{"formula": "r-BN", "sg": "R3m", "xc": "r2SCAN+rVV10 and r2SCAN", "maximum TSM electromechanical coupling k² [%]": 1.2, "largest effective transverse piezoelectric coefficient of a clamped film [C/m²]": 0.44, "largest energy harvesting figure of merit e_31,f²/ε [GPa]": 3.6}
{"formula": "Na2NiO2", "sg": "Cmc21", "xc": "r2SCAN+U", "maximum TSM electromechanical coupling k² [%]": 4.2, "largest effective transverse piezoelectric coefficient of a clamped film [C/m²]": 0.39, "largest energy harvesting figure of merit e_31,f²/ε [GPa]": 2.7}
{"formula": "strontium scandium aluminum oxide (Sr₆Sc₂Al₄O₁₅)", "sg": "C2", "xc": "DFT (r2SCAN)", "maximum TSM electromechanical coupling k² [%]": 1.5, "largest effective transverse piezoelectric coefficient of a clamped film [C/m²]": 0.30, "largest energy harvesting figure of merit e_31,f²/ε [GPa]": 0.57}
{"formula": "ordered Mg₀.₅Zn₀.₅O", "sg": "Pmc2₁", "xc": "DFT (r2SCAN)", "maximum TSM electromechanical coupling k² [%]": 20.9, "largest effective transverse piezoelectric coefficient of a clamped film [C/m²]": 1.44, "largest energy harvesting figure of merit e_31,f²/ε [GPa]": 26.1}
{"formula": "FOV", "sg": "P2₁", "xc": "r2SCAN+U and HSE06", "maximum TSM electromechanical coupling k² [%]": 6.4, "largest effective transverse piezoelectric coefficient of a clamped film [C/m²]": 0.82, "largest energy harvesting figure of merit e_31,f²/ε [GPa]": 5.7}
{"formula": "BO₃Sb", "sg": "Cc", "xc": "r2SCAN+rVV10 and r2SCAN", "maximum TSM electromechanical coupling k² [%]": 26.3, "largest effective transverse piezoelectric coefficient of a clamped film [C/m²]": 0.70, "largest energy harvesting figure of merit e_31,f²/ε [GPa]": 5.0}
{"formula": "barium arsenide (Ba₃As₄)", "sg": "Fdd2", "xc": "r2SCAN+rVV10 and r2SCAN", "maximum TSM electromechanical coupling k² [%]": 0.2, "largest effective transverse piezoelectric coefficient of a clamped film [C/m²]": 0.06, "largest energy harvesting figure of merit e_31,f²/ε [GPa]": 0.02}
{"formula": "zinc nickel iridium oxide (ZnNi₂IrO₆)", "sg": "R3", "xc": "r2SCAN+U and HSE06", "maximum TSM electromechanical coupling k² [%]": 20.2, "largest effective transverse piezoelectric coefficient of a clamped film [C/m²]": 2.21, "largest energy harvesting figure of merit e_31,f²/ε [GPa]": 23.6}